Computed values

Xe (space group P63/mmc) by r2SCAN+D3(BJ) (remark: doubtful: two programs disagree under rVV10) -> volume per atom 61 Å³ per atom